Q: What does HISS give for the V<sub>Ni</sub>[0] defect in tetragonal YNiSi [I4<sub>1</sub>md] (30 atoms per supercell)?
A: The density of electronic states g(E) within roughly 0.4 eV on either side of the Fermi level is 0.462 states/eV per atom.

Task: estimate the r2SCAN meta-GGA result for the (110) surface of Au5AgZn4 [P4/mmm] (8.6 Å film).
Answer: surface energy 0.9 J/m²

Task: estimate the r²SCAN+SOC result for a (100) slab of monoclinic Mo<sub>2</sub>Rh<sub>2</sub>Pt<sub>5</sub> [C2/m] (slab thickness = 16.5 Å) (remark: doubtful: it includes the strain energy of another functional's geometry).
Answer: surface energy 2.3 J/m²

Q: What does rev-vdW-DF2 give for orthorhombic Pt<sub>2</sub>Co<sub>3</sub>Cu<sub>3</sub> [C222]?
A: The calculated E<sub>gap</sub> is 0.0 eV.

Q: What does r2SCAN meta-GGA give for the Li<sub>Cu</sub> defect (next to 1 Au, 1 Cu and 6 Sn) in rhombohedral AuCuSn<sub>2</sub> [R-3] (substituted fraction x = 1/6)?
A: The density of electronic states g(E) within roughly 0.4 eV on either side of the Fermi level is 0.330 states/eV per atom.

Task: estimate the GGA-PBEsol result for the (11-20) surface of corundum-type Ti2O3 [R-3c] (10.1 Å film).
Answer: density of electronic states g(E) within roughly 0.2 eV on either side of the Fermi level 0.415 states/eV per atom

Q: What does rVV10 give for the v<sub>Pt</sub>[0] defect in triclinic VPt<sub>2</sub>S<sub>4</sub>Te<sub>2</sub> [P-1] (36 atoms per supercell)?
A: The density of electronic states g(E) within roughly 0.4 eV on either side of the Fermi level is 0.473 states/eV per atom, the spin polarization P close to the Fermi level is 20.76 %, the cell spin magnetic moment is 1.063 Bohr magnetons and the maximum spin magnetic moment on a single atom is 0.938 Bohr magnetons.

Task: estimate the GGA-PBEsol result for the V<sub>Hf</sub>[0] defect in tetragonal HfSiS [P4/nmm] (pure-element reservoirs, 24-atom supercell) (remark: doubtful).
Answer: E<sub>f</sub> 4.2 eV

Q: What does SCAN+rVV10 give for the Si<sub>Ge</sub> defect in trigonal GeSb<sub>4</sub>Se<sub>4</sub> [P-3m1] (substituted fraction x = 1/4)?
A: The calculated gap between the highest occupied and lowest unoccupied levels is 0.000 eV.

Task: estimate the GGA-PBEsol result for ZrVB4 [P6/mmm].
Answer: density of electronic states g(E) within roughly 0.4 eV on either side of the Fermi level 0.332 states/eV per atom

Q: What does r2SCAN meta-GGA give for orthorhombic Rb<sub>2</sub>PdCl<sub>3</sub>I [Amm2]?
A: The electron band mass is 0.91 m₀.

Task: estimate the r2SCAN meta-GGA result for orthorhombic PuNiC<sub>2</sub> [Amm2].
Answer: density of electronic states g(E) within roughly 0.2 eV on either side of the Fermi level 0.717 states/eV per atom, average electron speed at the Fermi level 1.646 10⁵ m/s, spin polarization P close to the Fermi level 60.90 % and maximum spin magnetic moment on a single atom 4.999 Bohr magnetons

Q: What does HSE06 hybrid DFT give for the (010) surface of Cd4ZnS4Se [Imm2] (4.1 Å film)?
A: The conduction band minimum below the vacuum level is 3.4 eV.

Q: What does GAM give for a (100) slab of tetragonal LaZnAs<sub>2</sub> [P4/nmm] (slab thickness = 8.1 Å)?
A: The density of electronic states g(E) within roughly 0.2 eV on either side of the Fermi level is 0.318 states/eV per atom.

Task: estimate the GGA-PBEsol result for a (101) slab of tetragonal Sc<sub>3</sub>Pt<sub>2</sub>In [P4/mmm] (slab thickness = 6.3 Å) (remark: doubtful).
Answer: density of electronic states g(E) within roughly 0.2 eV on either side of the Fermi level 0.973 states/eV per atom

Task: estimate the GGA-PBEsol result for Ti2Nb3MoSi2 [C2].
Answer: density of electronic states g(E) within roughly 0.4 eV on either side of the Fermi level 1.111 states/eV per atom and alloy formation enthalpy from the P-4m2 parent compounds Nb<sub>5</sub>MoSi<sub>2</sub> and Ti<sub>5</sub>MoSi<sub>2</sub> 9.797 meV/atom

Q: What does r²SCAN+SOC give for the W<sub>Hf</sub> defect in rhombohedral Mg<sub>3</sub>Hf<sub>2</sub> [R-3m] (substituted fraction x = 1/14)?
A: The density of electronic states g(E) within roughly 0.4 eV on either side of the Fermi level is 0.608 states/eV per atom.

Q: What does SevenNet-0 (machine-learned potential) give for tetragonal ordered PuOI<sub>0.25</sub>Cl<sub>0.75</sub> [I4mm]?
A: The atomic volume is 20 A^3/atom.

Task: estimate the optB88-vdW result for a (10-10) slab of rhombohedral ordered W<sub>0.625</sub>Mo<sub>0.375</sub> [R32] (slab thickness = 6.1 Å) (remark: doubtful: it includes the strain energy of another functional's geometry).
Answer: surface energy 3.5 J/m²

Task: estimate the r²SCAN+D3(BJ)-ATM result for Sc3GaAlN5 [Imm2].
Answer: atomic volume 10 A^3/atom

Task: estimate the HISS+SOC result for a slab model of the (101) surface of SrNi<sub>2</sub>Ga<sub>2</sub> (approximately 12 Å thick, indexed in the ordered unit cell, with In on the outermost Ga sites).
Answer: calculated E<sub>gap</sub> 0.0 eV

Q: What does PBEsol+DMFT give for monoclinic MnAsSe [P2<sub>1</sub>/c]?
A: The highest long-lived on-site d-electron moment in the paramagnetic (PM) phase is 1.015 Bohr magnetons, the max. instantaneous d moment is 2.094 Bohr magnetons and the QP mass enhancement is 2.116.

Task: estimate the r2SCAN meta-GGA result for Ga substituting for Al (site 2 of 3) in InAl3N2P2 [P3m1] (1 in 12).
Answer: unit-cell parameter a 3.524 Å, lattice parameter c 12.05 Å, mean dopant–neighbour distance over the 3 closest atoms 2.181 Å and relative change in volume per atom 0.438 %

Task: estimate the GGA-PBEsol result for cubic Sr<sub>4</sub>As<sub>2</sub>Te [Fd-3m].
Answer: K<sub>0</sub> 30 GPa

Task: estimate the r2SCAN meta-GGA result for the V<sub>Rh</sub>[0] defect (site 1 of 3) in tetragonal Sr<sub>2</sub>Rh<sub>4</sub>AgSn<sub>3</sub> [P-4m2] (pure-element reservoirs, 30-atom supercell).
Answer: E<sub>f</sub> 1.4 eV

Q: What does PET-OMat-S (machine-learned potential) give for a neutral P vacancy in EuFe2P2 [I4/mmm] (25-atom cell, from the pure elements)?
A: The E<sub>f</sub> is 4.1 eV.

Q: What does PET-MAD-S 1.6 (machine-learned potential) give for a (100) slab of tetragonal SrCa<sub>2</sub>Ga<sub>2</sub> [I4/mmm] (slab thickness = 12.1 Å)?
A: The surface energy is 0.6 J/m².

Task: estimate the r2SCAN meta-GGA result for tetragonal InSb (indium monoantimonide) [P4<sub>2</sub>/mnm].
Answer: unit-cell parameter a 7.999 Å, lattice parameter c 4.649 Å, crystal density 5.283 g/cc, mean nearest-neighbour distance 2.824 Å and shortest nearest-neighbor distance 2.824 Å
Experiment gives InSb (cubic, F-43m) a density of 5.78 g/cm³.

Task: estimate the HSE06 hybrid DFT result for a 2D slab of tetragonal CrPO<sub>5</sub> [P4/n] (1 ML).
Answer: maximum spin magnetic moment on a single atom 1.174 Bohr magnetons

Task: estimate the r2SCAN meta-GGA result for a (11-20) slab of hexagonal close-packed elemental tin (slab thickness = 6.7 Å).
Answer: work function Φ 4.1 eV
In the lab, Sn (hexagonal) shows a work function of 4.38 eV (photoelectric effect).

Task: estimate the mBEEF result for tetragonal Ni<sub>4</sub>CuAl<sub>3</sub> [P4/mmm] (remark: doubtful: it includes the strain energy of another functional's geometry).
Answer: formation energy from the elements -0.6 eV per atom

Task: estimate the GGA-PBEsol result for a (010) slab of orthorhombic LiMgInO<sub>3</sub> [Imm2] (slab thickness = 4.3 Å).
Answer: conduction band minimum below the vacuum level 3.4 eV